dissociative electron attachment to gas-phase PH(CF3) forming CF3⁻ and PH was studied in PBE0-D3(BJ)//ωB97X-D3(BJ) (remark: not checked against measurements), where its thermochemical onset at 0 K equals 1.25 eV. the gas-phase ion-pair formation e⁻ + Hf(NH2)3(NMe2) → Hf(NH2)2(NMe2)⁺ + NH2⁻ + e⁻ was studied in ωB97M-V//ωB97X-D3(BJ) (remark: not checked against measurements), where its thermochemical onset at 0 K equals 9.52 eV.